Relaxed structures from a DFT study of Co on Ge's site at the perfect screw dislocation in Ge (Fd-3m)

They can include metastable forms and reference structures, such as a clean host or a free molecule. Learned potentials proposed many of the starting structures, and made any amorphous part.

The defect in the dipole's cell (CoGe575, charge -1, net moment 2 μB), relaxed in r2SCAN:
576
Lattice="21.2816 -19.7002 2.0054 20.7081 19.7002 -2.014 0 0 16.0607" pbc="T T T"
Ge 30.173 10.249 -1.012
Ge 27.839 9.477 -0.785
Ge 13.867 6.906 -0.656
Ge 13.869 9.365 -0.72
Ge 25.523 6.2 -0.579
Ge 16.188 10.208 -0.582
Ge 23.177 10.28 -0.572
Ge 25.488 13.587 -0.613
Ge 18.555 6.138 -0.488
Ge 20.87 6.981 -0.48
Ge 20.857 9.441 -0.525
Ge 16.183 12.669 -0.548
Ge 23.167 12.743 -0.518
Ge 18.5 13.508 -0.474
Ge 18.59 3.68 -0.34
Ge 18.474 15.967 -0.337
Ge 20.781 16.82 -0.316
Ge 20.714 19.277 -0.059
Ge 16.45 0.38 -0.027
Ge 23.337 0.44 -0.03
Ge 40.806 0.404 0.001
Ge 14.192 -0.474 0.053
Ge 5.836 0.471 0.084
Ge 30.09 0.566 0.208
Ge 25.765 -3.639 0.437
Ge 14.117 -2.938 0.376
Ge 5.713 2.921 0.373
Ge 36.067 3.622 0.388
Ge 33.753 2.752 0.504
Ge 28.074 -2.766 0.594
Ge 8.046 3.673 0.631
Ge 11.826 -6.297 0.745
Ge 11.837 -3.877 0.667
Ge 8.045 6.153 0.736
Ge 30.445 -6.936 0.902
Ge 31.355 6.972 0.866
Ge 31.362 9.431 0.944
Ge 30.454 -9.413 0.968
Ge 10.356 9.428 1.018
Ge 9.473 -6.99 1.078
Ge 10.358 6.959 1.095
Ge 32.768 -6.152 1.236
Ge 29.005 6.278 1.197
Ge 12.693 10.201 1.239
Ge 32.756 -3.672 1.345
Ge 28.994 3.864 1.27
Ge 26.677 10.283 1.277
Ge 26.674 12.752 1.341
Ge 7.064 -2.777 1.437
Ge 12.753 2.8 1.408
Ge 15.051 6.108 1.401
Ge 17.361 9.402 1.442
Ge 24.351 9.462 1.417
Ge 15.008 13.487 1.447
Ge 26.709 2.943 1.547
Ge 22.043 6.164 1.534
Ge 17.372 6.943 1.493
Ge 24.361 7.001 1.45
Ge 19.679 10.243 1.482
Ge 19.667 12.701 1.528
Ge 21.982 13.543 1.515
Ge 4.749 -3.644 1.559
Ge 35.094 -2.933 1.591
Ge 15.072 3.646 1.553
Ge 10.755 -0.568 1.675
Ge 19.766 2.857 1.703
Ge 22.073 3.704 1.678
Ge 21.949 16.001 1.66
Ge 34.963 -0.484 1.876
Ge 17.546 -0.453 2.04
Ge 24.503 -0.355 2.043
Ge 2.288 0.438 1.985
Ge 12.971 0.37 1.967
Ge 19.848 0.403 1.989
Ge 37.287 0.375 1.982
Ge 26.803 0.53 2.049
Ge 6.973 -0.341 2.114
Ge 20.037 -16.84 2.27
Ge 22.343 -15.983 2.295
Ge 22.273 -3.675 2.323
Ge 17.599 -2.909 2.284
Ge 37.249 2.824 2.347
Ge 22.32 -13.524 2.433
Ge 19.966 -6.99 2.445
Ge 15.291 -3.754 2.386
Ge 24.588 -2.812 2.392
Ge 4.542 3.742 2.387
Ge 17.654 -12.763 2.473
Ge 24.634 -12.68 2.513
Ge 17.65 -10.3 2.527
Ge 19.969 -9.453 2.486
Ge 15.302 -6.211 2.524
Ge 22.283 -6.138 2.462
Ge 15.333 -13.609 2.561
Ge 24.635 -10.218 2.55
Ge 26.954 -6.909 2.638
Ge 10.625 -2.895 2.614
Ge 32.528 3.613 2.637
Ge 12.986 -9.496 2.73
Ge 26.95 -9.369 2.696
Ge 12.99 -7.046 2.739
Ge 29.273 -6.065 2.845
Ge 29.255 -3.561 2.781
Ge 29.95 0.512 2.796
Ge 9.2 3.008 2.765
Ge 32.535 6.087 2.79
Ge 9.103 0.597 3.048
Ge 30.174 10.259 3.01
Ge 33.973 -7.044 3.24
Ge 8.299 -6.135 3.158
Ge 30.183 2.92 3.165
Ge 11.547 6.118 3.174
Ge 8.315 -3.659 3.28
Ge 11.552 3.646 3.317
Ge 27.846 7.007 3.271
Ge 13.861 9.401 3.3
Ge 27.844 9.469 3.263
Ge 31.603 -2.868 3.374
Ge 13.872 6.935 3.365
Ge 16.188 10.216 3.433
Ge 23.173 10.271 3.441
Ge 25.483 13.573 3.39
Ge 18.547 6.129 3.525
Ge 25.526 6.184 3.457
Ge 20.864 6.973 3.531
Ge 20.853 9.433 3.487
Ge 16.177 12.676 3.466
Ge 23.165 12.732 3.493
Ge 18.494 13.517 3.543
Ge 36.275 -3.754 3.591
Ge 3.544 -2.839 3.628
Ge 16.265 2.818 3.62
Ge 25.555 3.723 3.576
Ge 38.583 -2.911 3.692
Ge 23.244 2.885 3.707
Ge 18.578 3.669 3.67
Ge 18.467 15.977 3.681
Ge 20.774 16.825 3.704
Ge 38.525 -0.452 3.931
Co 28.022 -0.394 3.864
Ge 3.378 -0.394 3.982
Ge 21.016 -0.42 4.024
Ge 16.312 0.371 3.993
Ge 23.303 0.429 3.999
Ge 33.918 0.366 4.006
Ge 40.829 0.401 3.986
Ge 20.692 19.28 3.983
Ge 13.992 -0.49 4.102
Ge 5.636 0.459 4.065
Ge 23.519 -16.808 4.274
Ge 18.856 -16.028 4.313
Ge 18.769 -3.731 4.308
Ge 21.076 -2.876 4.289
Ge 31.666 -0.529 4.278
Ge 18.79 -6.189 4.444
Ge 14.113 -2.939 4.39
Ge 5.711 2.922 4.391
Ge 36.056 3.642 4.418
Ge 18.831 -13.566 4.458
Ge 25.806 -13.501 4.523
Ge 21.148 -12.718 4.451
Ge 21.143 -10.255 4.496
Ge 23.463 -9.408 4.542
Ge 16.475 -7.032 4.518
Ge 23.462 -6.943 4.496
Ge 25.807 -3.615 4.46
Ge 14.156 -12.798 4.618
Ge 16.475 -9.493 4.551
Ge 25.783 -6.089 4.602
Ge 11.78 -3.69 4.644
Ge 33.737 2.796 4.557
Ge 28.127 -12.683 4.7
Ge 14.16 -10.34 4.687
Ge 28.128 -10.225 4.717
Ge 11.78 -6.17 4.746
Ge 28.094 -2.637 4.709
Ge 7.991 3.86 4.687
Ge 8 6.281 4.768
Ge 30.457 -6.971 4.903
Ge 31.347 6.929 4.867
Ge 30.455 -9.435 4.971
Ge 10.361 9.434 5.033
Ge 31.351 9.4 4.95
Ge 9.466 -6.973 5.105
Ge 10.355 6.972 5.104
Ge 32.814 -6.287 5.233
Ge 29.035 6.105 5.217
Ge 32.822 -3.866 5.304
Ge 29.031 3.613 5.295
Ge 12.692 10.214 5.285
Ge 26.659 10.307 5.29
Ge 7.074 -2.819 5.417
Ge 15.049 6.092 5.413
Ge 24.345 9.462 5.434
Ge 26.657 12.764 5.361
Ge 12.763 2.761 5.455
Ge 26.723 2.786 5.549
Ge 22.034 6.166 5.549
Ge 17.37 6.936 5.508
Ge 24.351 7.001 5.465
Ge 17.361 9.399 5.455
Ge 19.681 10.241 5.495
Ge 19.671 12.702 5.538
Ge 15.012 13.487 5.472
Ge 21.989 13.546 5.526
Ge 4.755 -3.665 5.56
Ge 35.102 -2.94 5.601
Ge 15.08 3.624 5.572
Ge 9.072 0.55 5.69
Ge 19.755 2.857 5.714
Ge 22.063 3.707 5.685
Ge 21.96 16.008 5.67
Ge 26.834 0.271 5.768
Ge 35.16 -0.476 5.913
Ge 17.54 -0.457 6.005
Ge 6.856 -0.39 5.978
Ge 24.487 -0.405 6.036
Ge 19.825 0.401 5.974
Ge 37.423 0.374 5.999
Ge 12.854 0.326 6.13
Ge 2.285 0.436 6.052
Ge 20.042 -16.845 6.279
Ge 22.348 -15.995 6.305
Ge 22.242 -3.699 6.335
Ge 17.589 -2.912 6.289
Ge 22.324 -13.534 6.446
Ge 15.283 -3.762 6.404
Ge 24.548 -2.852 6.386
Ge 37.269 2.818 6.351
Ge 4.538 3.74 6.4
Ge 17.652 -12.758 6.491
Ge 24.639 -12.691 6.527
Ge 17.647 -10.299 6.544
Ge 19.964 -9.457 6.504
Ge 19.956 -6.999 6.463
Ge 15.298 -6.221 6.53
Ge 22.27 -6.155 6.476
Ge 15.334 -13.599 6.589
Ge 24.631 -10.232 6.564
Ge 26.951 -6.953 6.645
Ge 9.201 2.874 6.632
Ge 12.973 -9.506 6.714
Ge 26.956 -9.418 6.703
Ge 12.976 -7.044 6.702
Ge 29.275 -3.698 6.72
Ge 32.494 3.626 6.694
Ge 10.627 -3.022 6.777
Ge 32.517 6.101 6.817
Ge 29.278 -6.155 6.857
Ge 31.692 -0.619 6.93
Ge 30.17 10.239 7.016
Ge 10.726 -0.613 7.063
Ge 8.277 -6.131 7.184
Ge 31.618 -3.031 7.236
Ge 11.527 6.111 7.183
Ge 27.836 7.003 7.226
Ge 27.837 9.459 7.241
Ge 33.972 -7.03 7.302
Ge 8.276 -3.661 7.329
Ge 30.179 2.853 7.343
Ge 11.512 3.637 7.301
Ge 13.87 9.363 7.309
Ge 25.531 6.148 7.441
Ge 13.867 6.905 7.374
Ge 16.187 10.207 7.448
Ge 25.487 13.587 7.417
Ge 18.553 6.138 7.542
Ge 20.868 6.981 7.548
Ge 20.856 9.441 7.505
Ge 23.175 10.281 7.457
Ge 16.184 12.668 7.481
Ge 23.166 12.744 7.512
Ge 36.275 -3.756 7.603
Ge 3.566 -2.842 7.633
Ge 16.281 2.826 7.647
Ge 25.555 3.673 7.558
Ge 18.5 13.508 7.556
Ge 38.58 -2.91 7.718
Ge 23.231 2.878 7.709
Ge 18.587 3.68 7.689
Ge 18.475 15.967 7.692
Ge 20.781 16.822 7.714
Ge 33.828 0.315 7.869
Ge 38.524 -0.456 7.993
Ge 3.518 -0.393 8.004
Ge 20.972 -0.427 8.022
Ge 27.808 -0.415 7.999
Ge 16.449 0.379 8.001
Ge 23.267 0.425 7.979
Ge 40.807 0.404 8.026
Ge 20.715 19.278 7.968
Ge 14.19 -0.474 8.082
Ge 5.837 0.471 8.114
Ge 23.512 -16.806 8.3
Ge 18.866 -16.024 8.323
Ge 18.754 -3.729 8.322
Ge 21.06 -2.88 8.3
Ge 30.027 0.532 8.296
Ge 14.115 -2.939 8.406
Ge 5.713 2.92 8.404
Ge 36.064 3.62 8.421
Ge 18.836 -13.566 8.469
Ge 25.808 -13.501 8.548
Ge 21.15 -12.721 8.462
Ge 21.141 -10.263 8.509
Ge 16.463 -7.033 8.536
Ge 23.451 -6.962 8.508
Ge 18.778 -6.189 8.459
Ge 25.754 -3.665 8.454
Ge 33.749 2.752 8.539
Ge 14.141 -12.782 8.637
Ge 16.468 -9.493 8.567
Ge 23.458 -9.42 8.556
Ge 25.77 -6.125 8.608
Ge 28.079 -2.824 8.619
Ge 14.142 -10.313 8.701
Ge 11.836 -3.88 8.697
Ge 8.046 3.671 8.662
Ge 28.121 -12.665 8.768
Ge 28.125 -10.212 8.765
Ge 11.824 -6.301 8.774
Ge 8.045 6.15 8.769
Ge 30.464 -6.983 8.926
Ge 31.346 6.962 8.896
Ge 30.464 -9.446 8.998
Ge 31.356 9.424 8.973
Ge 9.471 -6.997 9.107
Ge 10.36 6.952 9.13
Ge 10.359 9.418 9.055
Ge 28.993 6.263 9.227
Ge 32.778 -6.172 9.264
Ge 28.983 3.842 9.296
Ge 12.696 10.193 9.272
Ge 26.678 10.28 9.3
Ge 32.778 -3.693 9.359
Ge 12.753 2.801 9.44
Ge 15.05 6.108 9.432
Ge 24.353 9.453 9.438
Ge 26.674 12.75 9.368
Ge 7.064 -2.776 9.467
Ge 17.371 6.943 9.524
Ge 24.365 6.987 9.463
Ge 17.36 9.403 9.473
Ge 19.678 10.243 9.513
Ge 15.012 13.484 9.478
Ge 21.981 13.545 9.544
Ge 4.749 -3.643 9.589
Ge 35.107 -2.938 9.618
Ge 26.705 2.898 9.597
Ge 15.072 3.646 9.585
Ge 22.043 6.162 9.562
Ge 19.666 12.702 9.558
Ge 10.757 -0.568 9.707
Ge 19.762 2.854 9.732
Ge 22.07 3.703 9.702
Ge 21.948 16.003 9.691
Ge 34.984 -0.487 9.894
Ge 26.633 0.435 9.939
Ge 24.371 -0.402 10.042
Ge 2.289 0.439 10.014
Ge 12.974 0.371 9.999
Ge 19.835 0.4 10.023
Ge 37.302 0.373 10.006
Ge 17.537 -0.454 10.074
Ge 6.973 -0.341 10.145
Ge 20.036 -16.84 10.299
Ge 22.342 -15.984 10.324
Ge 22.237 -3.699 10.345
Ge 17.594 -2.912 10.315
Ge 15.286 -3.757 10.417
Ge 24.544 -2.849 10.392
Ge 37.253 2.822 10.376
Ge 4.542 3.742 10.418
Ge 22.318 -13.526 10.463
Ge 17.651 -12.768 10.503
Ge 24.633 -12.684 10.543
Ge 19.963 -9.461 10.516
Ge 19.953 -7.002 10.474
Ge 22.268 -6.157 10.488
Ge 15.33 -13.611 10.592
Ge 17.645 -10.306 10.557
Ge 24.632 -10.224 10.58
Ge 15.298 -6.214 10.554
Ge 10.627 -2.895 10.644
Ge 26.949 -9.379 10.725
Ge 26.954 -6.922 10.665
Ge 29.307 -3.657 10.75
Ge 32.542 3.635 10.675
Ge 12.981 -9.502 10.761
Ge 12.986 -7.05 10.769
Ge 9.2 3.007 10.796
Ge 32.542 6.104 10.823
Ge 29.293 -6.128 10.864
Ge 30.091 0.584 10.937
Ge 30.174 10.262 11.039
Ge 9.103 0.596 11.079
Ge 8.299 -6.136 11.186
Ge 30.192 2.994 11.219
Ge 11.547 6.118 11.21
Ge 33.98 -7.053 11.27
Ge 8.316 -3.66 11.309
Ge 27.843 7.016 11.297
Ge 13.862 9.401 11.335
Ge 27.843 9.475 11.29
Ge 31.625 -2.903 11.387
Ge 11.552 3.646 11.351
Ge 13.872 6.935 11.398
Ge 25.484 13.573 11.417
Ge 25.522 6.192 11.477
Ge 20.855 9.432 11.516
Ge 16.188 10.216 11.466
Ge 23.175 10.269 11.463
Ge 16.177 12.675 11.5
Ge 23.166 12.731 11.518
Ge 36.28 -3.758 11.622
Ge 25.541 3.735 11.598
Ge 18.548 6.129 11.555
Ge 20.866 6.973 11.56
Ge 18.493 13.516 11.575
Ge 38.588 -2.912 11.723
Ge 3.543 -2.838 11.659
Ge 16.266 2.818 11.652
Ge 23.236 2.889 11.735
Ge 18.58 3.669 11.701
Ge 18.466 15.977 11.715
Ge 20.773 16.825 11.736
Ge 27.968 -0.344 11.898
Ge 38.535 -0.454 11.959
Ge 3.377 -0.393 12.012
Ge 16.315 0.372 12.03
Ge 23.285 0.436 12.035
Ge 33.97 0.371 12.027
Ge 40.836 0.402 12.015
Ge 20.691 19.28 12.016
Ge 13.994 -0.489 12.136
Ge 21.004 -0.421 12.061
Ge 5.635 0.459 12.096
Ge 23.52 -16.807 12.304
Ge 18.859 -16.028 12.343
Ge 18.766 -3.73 12.34
Ge 21.072 -2.876 12.321
Ge 31.757 -0.576 12.3
Ge 14.114 -2.938 12.423
Ge 5.711 2.923 12.422
Ge 36.066 3.644 12.449
Ge 18.831 -13.567 12.488
Ge 21.147 -12.719 12.481
Ge 21.14 -10.258 12.526
Ge 16.475 -7.03 12.549
Ge 23.454 -6.951 12.523
Ge 18.789 -6.189 12.475
Ge 25.745 -3.636 12.47
Ge 25.806 -13.501 12.554
Ge 14.162 -12.79 12.649
Ge 16.477 -9.49 12.581
Ge 23.459 -9.414 12.572
Ge 25.774 -6.104 12.625
Ge 28.063 -2.774 12.596
Ge 33.748 2.8 12.587
Ge 28.127 -12.684 12.731
Ge 14.162 -10.334 12.718
Ge 28.127 -10.226 12.75
Ge 11.781 -3.689 12.675
Ge 7.991 3.861 12.718
Ge 11.781 -6.169 12.777
Ge 8 6.282 12.799
Ge 30.462 -6.979 12.943
Ge 31.356 6.949 12.901
Ge 30.456 -9.441 13.008
Ge 31.356 9.416 12.982
Ge 9.466 -6.972 13.135
Ge 10.353 6.978 13.139
Ge 10.357 9.442 13.073
Ge 32.82 -6.296 13.264
Ge 32.827 -3.877 13.341
Ge 29.041 3.677 13.345
Ge 29.039 6.152 13.253
Ge 12.69 10.217 13.319
Ge 26.66 10.311 13.319
Ge 7.075 -2.819 13.447
Ge 15.05 6.092 13.445
Ge 26.657 12.767 13.39
Ge 12.765 2.761 13.486
Ge 17.371 6.936 13.539
Ge 24.349 7.013 13.489
Ge 17.362 9.399 13.487
Ge 24.343 9.47 13.459
Ge 19.683 10.241 13.525
Ge 15.009 13.489 13.505
Ge 4.756 -3.666 13.589
Ge 35.107 -2.94 13.63
Ge 26.71 2.919 13.61
Ge 15.082 3.624 13.603
Ge 22.036 6.169 13.579
Ge 19.672 12.702 13.569
Ge 21.991 13.544 13.555
Ge 9.071 0.55 13.721
Ge 19.758 2.858 13.746
Ge 22.064 3.71 13.72
Ge 21.961 16.006 13.7
Ge 35.186 -0.476 13.944
Ge 26.834 0.476 13.926
Ge 17.55 -0.455 14.044
Ge 6.855 -0.39 14.008
Ge 24.518 -0.381 14.046
Ge 19.838 0.403 14.02
Ge 37.443 0.375 14.029
Ge 2.284 0.436 14.084
Ge 12.854 0.326 14.163
Ge 20.045 -16.844 14.309
Ge 22.35 -15.993 14.335
Ge 17.595 -2.909 14.324
Ge 15.288 -3.758 14.436
Ge 22.255 -3.682 14.365
Ge 24.567 -2.828 14.425
Ge 37.276 2.82 14.382
Ge 4.539 3.743 14.431
Ge 22.326 -13.532 14.477
Ge 17.657 -12.754 14.521
Ge 19.969 -9.45 14.535
Ge 19.964 -6.99 14.494
Ge 22.28 -6.142 14.507
Ge 15.339 -13.595 14.62
Ge 24.64 -12.687 14.558
Ge 17.652 -10.293 14.574
Ge 24.633 -10.227 14.595
Ge 15.303 -6.217 14.562
Ge 12.979 -9.497 14.745
Ge 26.957 -9.408 14.733
Ge 12.98 -7.036 14.733
Ge 26.95 -6.941 14.675
Ge 29.26 -3.641 14.744
Ge 9.201 2.875 14.662
Ge 32.508 3.642 14.719
Ge 10.627 -3.022 14.808
Ge 32.528 6.115 14.847
Ge 29.27 -6.115 14.871
Ge 31.724 -0.612 14.921
Ge 10.725 -0.612 15.094
Ge 8.278 -6.129 15.213
Ge 11.527 6.112 15.213
Ge 33.968 -7.025 15.341
Ge 31.619 -3.015 15.259
Ge 11.511 3.637 15.332
Ge 27.837 7.027 15.266
Ge 8.276 -3.659 15.359
Ge 30.195 2.891 15.367
Ge 36.27 -3.754 15.639
Ge 25.538 3.75 15.61
Ge 3.566 -2.843 15.663
Ge 16.284 2.826 15.678
Ge 23.239 2.892 15.744
Ge 38.576 -2.909 15.751
Ge 33.844 0.318 15.89
Ge 38.522 -0.456 16.032
Ge 3.518 -0.394 16.035
Ge 21.021 -0.413 16.064
Ge 27.845 -0.333 16.079
Ge 23.513 -16.805 16.331
Ge 21.082 -2.868 16.34
Ge 18.871 -16.021 16.354
Ge 18.771 -3.719 16.355
Ge 18.84 -13.562 16.5
Ge 21.153 -12.716 16.492
Ge 21.146 -10.257 16.54
Ge 23.458 -6.949 16.54
Ge 18.788 -6.18 16.49
Ge 25.809 -13.498 16.579
Ge 16.475 -9.485 16.598
Ge 23.462 -9.41 16.586
Ge 16.472 -7.025 16.567
Ge 25.776 -6.105 16.64
Ge 14.149 -12.772 16.667
Ge 14.149 -10.304 16.731
Ge 28.122 -12.659 16.798
Ge 28.124 -10.203 16.796
